First-principles data

near-interface W_Zn plus H in an a-Al2O3/a-InGaZn4O7 stack (0.0 Å into the amorphous Al2O3 from interface 1) was studied in r2SCAN (remark: one site in one model; includes a wider rearrangement of the stack; not checked against measurements), where its E_b(H) at constant q = +2 (vs. free H atom, E_b > 0 means bound) equals 2.76 eV.
Within HSE06, a C-site vacancy with H added, near the interface of SiO2 on the polar faces of 4H-SiC (3.8 Å into the 4H-SiC from interface 1, the Si face, (0001), of 4H-SiC against SiO2) (remark: one site in one model; not checked against measurements) is found to have an E_b(H) at constant q = +2 (vs. free H atom, E_b > 0 means bound) of 1.89 eV, an E_b(H) at constant q = +1 (vs. free H atom, E_b > 0 means bound) of 2.72 eV, an E_b(H) at constant q = 0 (vs. free H atom, E_b > 0 means bound) of 2.41 eV, an energy released on capture of an isolated hydrogen atom from vacuum (E_F − E_V = 0 in 4H-SiC) of 2.54 eV and a H binding energy relative to the gas-phase atom (positive when bound, E_F midway between the VBM and CBM of 4H-SiC) of 2.72 eV.
Within HISS, V_O with added H near the a-Al2O3/a-SiO2 interface (2.6 Å into the amorphous Al2O3 from interface 1) (remark: one site in one model; not checked against measurements) is found to have an E_b(H) at constant q = +1 (vs. free H atom, E_b > 0 means bound) of 3.74 eV.
Within HSE06, near-interface N_O plus H in an a-HfO2/a-In3GaZn2O8 stack (0.5 Å into the amorphous In3GaZn2O8 from interface 1) (remark: one site in one model; the passivant doesn't stay bonded at the defect; not checked against measurements) is found to have an E_b(H) at constant q = +1 (vs. free H atom, E_b > 0 means bound) of 3.76 eV.